Task: estimate the r²SCAN+rVV10 result for SrLaAgTe2Se in Cmcm.
Answer: splitting of the top two valence bands 0.03 eV

Task: estimate the r2SCAN result for ZnBeS2 in I-42d.
Answer: splitting of the top two valence bands 0.00 eV

Q: What does r²SCAN+rVV10 give for MgTe in R-3m?
A: The splitting of the top two valence bands is 0.38 eV.

Task: estimate the r2SCAN result for Ca2BiAlO6 in P2_1/c.
Answer: splitting of the top two valence bands 0.00 eV

Task: estimate the r²SCAN+rVV10 result for Ba3InS4Cl in I4/mcm.
Answer: splitting of the top two valence bands 0.05 eV

Q: What does r²SCAN+rVV10 give for K2UO2Br4 in C2/m?
A: The splitting of the top two valence bands is 0.05 eV.

Task: estimate the r²SCAN+rVV10 result for RbAgNdCl5 in C2/c.
Answer: splitting of the top two valence bands 0.05 eV

Task: estimate the r2SCAN result for GaH2P3O10 in P21/c.
Answer: splitting of the top two valence bands 0.00 eV

Q: What does r²SCAN+rVV10 give for Ca2Ti2O5Br2 in I4/mmm?
A: The splitting of the top two valence bands is 0.00 eV.

Task: estimate the r2SCAN result for LiTlS2 in I-42d.
Answer: splitting of the top two valence bands 0.00 eV

Task: estimate the r²SCAN+rVV10 result for CsZnScTe2Se in Cmcm.
Answer: splitting of the top two valence bands 0.10 eV

Q: What does r²SCAN+rVV10 give for Ba2SbO2SI in P2_1/m?
A: The splitting of the top two valence bands is 0.26 eV.